Computed values

r2SCAN gives MgPtSn [P63mc] a computed band gap of 0.00 eV. HSE06 predicts that ZnHgAs₄ [#22] has a computed band gap of 0.27 eV.